DFT results

When Be substituted at the W position in non-crystalline W<sub>2</sub>C (mean over sites) is calculated with RPBE on r2SCAN geometries (remark: not checked against measurements; a learned potential made the glass; some hops differ from the host atom's; sites were chosen for an easy hop of the host's atom), the binding energy to a neighboring W vacancy (positive = attractive) is -0.24 eV and the ΔQ relative to W self-diffusion (ΔE<sub>m</sub> − E<sub>b</sub>, vacancy mechanism, E<sub>b</sub> > 0 for attraction) is -0.23 eV.

We ran RPBE on r2SCAN geometries on B on W's site in amorphous W2C (mean over sites) (remark: not checked against measurements; a learned potential made the glass; some hops differ from the host atom's; only 1 site gave a value; sites were chosen for an easy hop of the host's atom) and found that its binding energy to a neighboring W vacancy (positive = attractive) is -1.19 eV and its ΔQ relative to W self-diffusion (ΔE<sub>m</sub> − E<sub>b</sub>, vacancy mechanism, E<sub>b</sub> > 0 for attraction) is 1.66 eV.

We ran PBEsol on r2SCAN geometries on Sb on W's site in amorphous W39Si23N38 (mean over sites) (remark: not checked against measurements; a learned potential made the glass; some hops differ from the host atom's; sites were chosen for an easy hop of the host's atom) and found that its binding energy to a neighboring W vacancy (positive = attractive) is 0.48 eV and its ΔQ relative to W self-diffusion (ΔE<sub>m</sub> − E<sub>b</sub>, vacancy mechanism, E<sub>b</sub> > 0 for attraction) is -1.07 eV.

When Ag substituted at the W position in non-crystalline WN (mean over sites) is calculated with RPBE on r2SCAN geometries (remark: not checked against measurements; a learned potential made the glass; only 2 sites gave a value; sites were chosen for an easy hop of the host's atom), the binding energy to a neighboring W vacancy (positive = attractive) is 0.08 eV.

When Ti substituted at the W position in non-crystalline Ni<sub>55</sub>W<sub>45</sub> (mean over sites) is calculated with RPBE on r2SCAN geometries (remark: not checked against measurements; a learned potential made the glass; only 1 site gave a value; sites were chosen for an easy hop of the host's atom), the binding energy to a neighboring W vacancy (positive = attractive) is 0.07 eV and the migration barrier into a neighboring W vacancy is 0.34 eV.

When P on W's site in amorphous WSi2 (mean over sites) is calculated with r2SCAN meta-GGA (remark: not checked against measurements; a learned potential made the glass; some hops differ from the host atom's; only 2 sites gave a value; sites were chosen for an easy hop of the host's atom), the binding energy to a neighboring W vacancy (positive = attractive) is 0.69 eV and the ΔQ relative to W self-diffusion (ΔE<sub>m</sub> − E<sub>b</sub>, vacancy mechanism, E<sub>b</sub> > 0 for attraction) is -1.45 eV.

We ran r2SCAN meta-GGA on Ta substituted at the W position in non-crystalline W<sub>36</sub>Si<sub>14</sub>N<sub>50</sub> (mean over sites) (remark: not checked against measurements; a learned potential made the glass; some hops don't start from their lowest state; sites were chosen for an easy hop of the host's atom) and found that its binding energy to a neighboring W vacancy (positive = attractive) is 0.27 eV, its migration barrier into a neighboring W vacancy is 1.37 eV and its ΔQ relative to W self-diffusion (ΔE<sub>m</sub> − E<sub>b</sub>, vacancy mechanism, E<sub>b</sub> > 0 for attraction) is -0.36 eV.

When Zr substituted at the W position in non-crystalline WSi<sub>2</sub> (mean over sites) is calculated with RPBE on r2SCAN geometries (remark: not checked against measurements; a learned potential made the glass; only 2 sites gave a value; sites were chosen for an easy hop of the host's atom), the binding energy to a neighboring W vacancy (positive = attractive) is -0.08 eV.